| Formula | Symmetry | Case | Theory | Result |
|---|---|---|---|---|
| rhombohedral ordered MgS<sub>0.5</sub>Se<sub>0.5</sub> | R3m | - | r2SCAN meta-GGA | lattice constant a 4.096 Å; lattice constant c 20.10 Å |
| tetragonal AlInZnS<sub>4</sub> | I-4 | - | DFT-LDA | lattice constant a 5.214 Å; lattice constant c 10.82 Å |
| Mo3S5Se | Cm | - | PBE+D3(BJ) | lattice constant a 12.25 Å; lattice constant b 3.174 Å; lattice constant c 9.514 Å; density 5.528 g/cm³; mean distance to the nearest neighbour 2.410 Å; β of the conventional cell 121.1 ° |
| trigonal ZrHfS<sub>3</sub>Se | P3m1 | Cl substitutional on S (site 3 of 3), 1 in 12 | r2SCAN+D3(BJ) | lattice constant a 3.658 Å; lattice constant c 11.94 Å; mean distance from the doped site to its 3 nearest neighbours 2.673 Å; change in volume per atom -0.318 % |
| Mg6AlSn | P-6m2 | Ag substituting for Mg (site 2 of 2), 1 in 18 | GGA-PBE | lattice constant a 6.219 Å; lattice constant c 5.129 Å; mean distance from the doped site to its 12 nearest neighbours 3.093 Å; change in volume per atom -1.203 % |
| cubic PbNi<sub>4</sub>Hf<sub>4</sub>Si<sub>3</sub> | P-43m | - | GGA-PBEsol | lattice constant a 5.824 Å |
| rhombohedral AlGaO<sub>3</sub> | R3c | Ge substitutional on Ga, 1 in 8 | GGA-PBE | lattice constant a 4.958 Å; lattice constant c 13.37 Å; mean distance from the doped site to its 6 nearest neighbours 2.083 Å; change in volume per atom 1.117 % |
| FeSi-type ruthenium monosilicide | - | Fe substitutional on Ru, 12.5% Fe | GGA-PBE | lattice constant a 4.704 Å; mean distance from the doped site to its 13 nearest neighbours 2.661 Å; change in volume per atom -1.946 % |
| monoclinic ordered GaP<sub>0.5</sub>As<sub>0.5</sub> | C2 | - | GGA-PBE | lattice constant a 5.623 Å; lattice constant b 5.616 Å; lattice constant c 5.630 Å; density 4.583 g/cm³; mean distance to the nearest neighbour 2.420 Å; mean distance from As to its 4 nearest neighbours 2.465 Å |
| InAs | - | (110) film, about 11 Å thick | GGA-PBEsol | lattice constant a 4.304 Å; lattice constant b 6.087 Å; mean distance to the nearest neighbour 2.622 Å; height between the outermost atoms 9.110 Å |
| T2-Al<sub>2</sub>MgC<sub>2</sub> | - | Li substitutional on Mg, 1 in 9 | r2SCAN meta-GGA | lattice constant a 3.375 Å; lattice constant c 5.744 Å; mean distance from the doped site to its 12 nearest neighbours 2.627 Å; change in volume per atom -0.213 % |
| tetragonal ordered Al<sub>0.25</sub>Ga<sub>0.75</sub>P | P-42m | Si substitutional on Ga (site 1 of 2), under +2.4% of biaxial strain in the (001) plane, 16.7% Si | GGA-PBEsol | lattice constant a 5.576 Å; lattice constant c 5.234 Å; mean distance from the doped site to its 4 nearest neighbours 2.324 Å; change in volume per atom -1.596 % |